First-principles data

Li2MnF6 (lithium hexafluoromanganate(IV)) (P-3m1) by r²SCAN -> net spin moment 0.3 Bohr magnetons per atom
Co1 Cu2 Ni1 (Cmmm), at the lattice parameters of CoPt2Ni by GGA-PBE -> net spin moment 0.6 Bohr magnetons per atom